PBE0 predicts that a pair made of a substitutional lanthanum impurity at the hafnium site and a substitutional silicon impurity at the hafnium site (LaHf–SiHf) in baddeleyite-type hafnium oxide has an E_bind (La_{Hf}^0 + Si_{Hf}^0 -> (La_{Hf}-Si_{Hf})^0, energy released on pairing) of 1.32 eV and an E_bind (La_{Hf}^-1 + Si_{Hf}^0 -> (La_{Hf}-Si_{Hf})^-1, energy released on pairing) of 0.82 eV.